First-principles data

When SiH4(ads) → SiH3(ads) + H(ads) on NiSi2(111) (Si termination, Ni precoverage 15.6 nm⁻²) (1.15 nm² surface supercell) is calculated with r2SCAN+rVV10//rev-vdW-DF2 (remark: the same calculation in rev-vdW-DF2 missed its lab check on clean surfaces' barriers; it binds differently on the clean surface), the difference in gas-referenced transition-state energy between the covered and clean surfaces (covered − clean) is -2.38 eV. We ran r2SCAN+rVV10 on the band of the Ga-O stretch of OH bonded to Ga and Hf (one mode per cell) at the reacting site after the step O-H* + HfCl4 → O-HfCl3* + HCl on amorphous InGaZnO4 slab bearing 6.9 OH per square nanometer of surface (1.2 nm² supercell) (remark: not checked against measurements; one small patch, and a learned potential made the glass; the product may have lower forms) and found that its infrared intensity per cell for polarization perpendicular to the surface is 17 km/mol. We ran ωB97M-V/C-PCM//B3LYP-D4 on HBr-mediated In–As bond scission in the InAs model cluster In(OH)2(H2O)-AsH2 in water (3 more waters included explicitly, 1 mol dm⁻³ etchant with its components already associated, metal first takes up the new ligand) (remark: this method missed its lab check; in ωB97M-V/SMD it lies below a neighboring minimum, so is no barrier from that side; includes the metal's uptake of water; the metal may hold too few waters) and found that its ΔG‡ for In-As bond cleavage via TS3 measured from the separated reactants at 25 °C is -36.5 kJ/mol. When the band of the antisymmetric Si-N stretch of NH bonded to two Si (one mode per cell) at the reacting site before the step Mo(CO)6 → Mo(CO)5* + CO on (0001) surface of β-Si3N4 bearing 6.0 NH2 and 6.0 NH per square nanometer (1.5 nm² supercell) is calculated with PBEsol, the mean length of the bonds involved in the stretch is 1.718 Å. We ran transition-state theory on RPBE//r2SCAN+rVV10 on the etch step *OH + *OH → *O + H2O(g) (H2O forming from OH and a neighbouring OH; once the site has reacted with 2 HBr) on pristine (10-10) facet of hexagonal wurtzite ZnO (1.34 nm² supercell) (remark: not checked against measurements; the initial surface may have a lower form) and found that its log₁₀ k at 25 °C (barrier crossing, k in s⁻¹) is -15.1, its log₁₀ k at 250 °C (barrier crossing, k in s⁻¹) is -2.8 and its log₁₀ k at 600 °C (barrier crossing, k in s⁻¹) is 3.8. We ran transition-state theory on rev-vdW-DF2//r2SCAN+rVV10 on the etch step CH2F2(g) → CH2F (on 1 O) + F (on 2 Ga), with the surface's O-Ga formed (CH2F2 breaking its C-F bond) on bare β-Ga2O3(010) (1.37 nm² cell) (remark: not checked against measurements; the surface is metastable, as it has a lower form) and found that its log₁₀ of the barrier-crossing rate (s⁻¹ per free site) from the gas phase at 25 °C and 1 Torr is -7.5, its log₁₀ of the barrier-crossing rate (s⁻¹ per free site) from the gas phase at 250 °C and 1 Torr is -3.9, its log₁₀ of the barrier-crossing rate (s⁻¹ per free site) from the gas phase at 600 °C and 1 Torr is -1.7, its log10 of the rate constant in s⁻¹ for reaction from the adsorbed state at 25 °C is -5.5, its log10 of the rate constant in s⁻¹ for reaction from the adsorbed state at 250 °C is 2.2 and its log10 of the rate constant in s⁻¹ for reaction from the adsorbed state at 600 °C is 6.3. We ran rev-vdW-DF2 on the band of the Al-O stretch of OH bonded to two Al (mixed with the antisymmetric Si-C stretch of CH3 bonded to Si; 2 modes per cell) at the reacting site before the step O-H* + O-SiMe2(NMe2)* → (O)2SiMe2* + HNMe2 (earlier: SiMe2(NMe2)2 binds at O-H and loses NMe2 as HNMe2) on hydroxylated α-Al2O3(0001) surface with 15.3 bridging OH groups per nm² (1.4 nm² supercell) and found that its mean length of the bonds involved in the stretch is 1.823 Å. When the reaction O-SiH3* + iPrOH → O-SiH2(OiPr)* + H2 (co-reactant's ligand exchange; following O-H* + SiH3(NiPr2) → O-SiH3* + HNiPr2; the grafted Si is bonded to one O of the surface) on α-cristobalite SiO2(101) surface with 4.9 single silanol groups/nm² (1.63 nm² surface cell) is calculated with HSE06-D3(BJ)//r2SCAN+rVV10 with a CCSD(T) cluster correction (remark: not checked against measurements), the adsorption energy E_ads of the reactant (negative = exothermic) is -0.88 eV, the E(separated products) − E(separated reactants) is -1.41 eV, the reaction energy from isolated reactants to adsorbed products (before desorption) is -1.47 eV and the desorption energy of the gas-phase product is 0.06 eV. We ran optB88-vdW//rev-vdW-DF2 on N2H4(ads) → NH2NH(ads) + H(ads) on Ru(0001) with 1.3 nm⁻² of preadsorbed 1,5-cyclooctadiene (1.59 nm² cell, cod: 1,5-cyclooctadiene) (remark: the same calculation in rev-vdW-DF2 missed its lab check on clean surfaces' barriers; any barrier to entering the layer is left out) and found that its E_a,app (from the gas-phase reactant) is -0.38 eV. We ran B3LYP-D4/C-PCM with no outer waters on aqueous [Ga(C3H4N2)3(H2O)3]³⁺ (octahedral, singlet, ligand bound by 3 ring N, protonated at ring N ×3; ligand, in any protonation state: imidazole) and found that its highest harmonic vibrational frequency is 3803 cm^-1. We ran r2SCAN on Zn2SnO4 (P4122) with a 6.25% Sb fraction on the Sn sublattice (7.7×10²⁰ cm⁻³) (periodic dopants in the neutral charge state, lattice vectors of the r2SCAN-relaxed undoped host, spin-orbit effects omitted) (remark: the same calculation in HSE06 missed its lab check) and found that its calculated electron-induced band gap change in the pristine host (jellium model, equal carrier density) is -0.010 eV, its optical gap widening in a charged cell of the undoped host with as many extra electrons and a uniform positive background is 0.955 eV, its optical effective mass of the undoped host with the same number of electrons added in a jellium background is 0.398 m0 and its unscreened plasma energy ħω_p of the undoped host at the same electron density in jellium is 1.63 eV. We ran r2SCAN on substitutional Sb on the Al site (SbAl) in ordered Ga0.25Al0.75P (P-43m) (chemically ordered alloy) and found that its number of singly occupied orbitals in the +2 charge state is 0.0, its number of singly occupied orbitals in the +1 charge state is 1, its number of singly occupied orbitals in the 0 charge state is 0.0 and its m_loc(Sb), q = +1, PAW-sphere projection is 0.10 Bohr magnetons.